| crystal | method | remark | result |
|---|---|---|---|
| Nb(110)/SiC(110) [F4̄3m] | r2SCAN+rVV10 | this method failed a lab check: work of separation | ideal work of separation (W_sep) 4.10 J m⁻² |
| YVO₄(110)/Cu₂HgSiS₄(110) | r2SCAN+rVV10 | - | ideal work of separation (W_sep) 0.469 J m⁻²; minimum distance across the interface d_min 2.13 Å; interfacial dipole energy 0.0141 eV |